Calculated properties

Formula; Space group; System; Theory; Work function [eV]
WCr8(110) slab; No. 139; 6.1-Å-thick slab; WC; 4.73
Ta3Ge2; P4/mbm; (100) surface, 3.4 Å film; HSE03; 4.36